DFT results

| formula | symmetry | system | method | remark | result |
|---|---|---|---|---|---|
| Ge2Pd2Tb(100) slab | No. 139 | 8.4 Å film | GGA-PBEsol | - | average nearest-neighbor distance ⟨dNN⟩ 2.566 Å; distance between the top and bottom atomic planes of the slab 6.786 Å; minimum nearest-neighbour distance 2.429 Å |
| AgCsS3(010) slab | No. 15 | 12.9 Å film | r2SCAN meta-GGA | - | calculated E_gap 1.73 eV |
| Al5CoTaTi3 | No. 99 | neutral antisite aluminum on the titanium sublattice (site 2 of 3), 40-atom cell, from the pure elements | GGA-PBEsol | - | formation energy 0.39 eV |
| Al2Ni5Pt | No. 139 | - | HSE06 hybrid DFT | - | mean atomic volume 11.9 Å^3/atom |
| ordered CdS0.5Te0.5(11-20) slab | No. 160 | 8.7 Å film | DFT-LDA | - | VBM depth below vacuum 5.74 eV |
| MgRu4Ti5Zr2 | No. 139 | middle pair | HSE06 hybrid DFT | doubtful: it includes the strain energy of another functional's geometry | pair binding energy (negative = bound) 0.036 eV |
| Al3Ca3NiSi2(10-10) slab | No. 189 | 5.9 Å film | GGA-PBEsol | - | work function 3.37 eV |
| Pd2TiZn | No. 139 | substitutional cadmium impurity at the zinc site, 11.1% Cd | r2SCAN+D3(BJ) | doubtful: the average over energy may be far from the value at the Fermi level itself, and can even change the other way | density of states within about 0.4 eV of the Fermi energy 0.707 states/eV per atom |
| LaScPd6 | P4/mmm | - | r2SCAN+SOC | - | density of states within about 0.4 eV of the Fermi energy 0.433 states/eV per atom |
| YCuP | I41md | (110) surface, 5.5 Å film | HSE06 hybrid DFT | - | calculated Eg^dir 0.582 eV |
| Fe2HfO6Pb | No. 38 | substitutional hydrogen impurity at the oxygen site (next to 1 Fe and 1 Hf), 5.56% H | GGA-PBEsol | not the ground state | net magnetic moment of the simulation cell (spin only) 29 μ_B; maximum site-projected spin moment 3.611 μ_B |
| Y2PbTe4 | C2/m | (001) surface, 13.6 Å film | HSE06 hybrid DFT | - | conduction band minimum below the vacuum level 4.93 eV |
| Pt2RbSe3 | No. 166 | - | HSE06 hybrid DFT | - | lattice parameter along the a axis 7.417 Å; lattice constant c 20.79 Å; theoretical density 7.166 g cm⁻³; average nearest-neighbor distance ⟨dNN⟩ 2.633 Å; mean separation ⟨d⟩ between selenium and its 3 closest neighbors 2.469 Å |
| IrPt(001) slab | No. 141 | 7.8 Å film | r2SCAN+SOC | doubtful | density of states within about 0.2 eV of the Fermi energy 1.184 states/eV per atom |
| GeHfO8Sn2 | No. 65 | - | LAK | doubtful: it includes the strain energy of another functional's geometry | heat of formation -2.42 eV per atom |
| Cu3IrRh3(0001) slab | No. 176 | 8.6 Å film | GGA-PBEsol | - | work function 5.22 eV |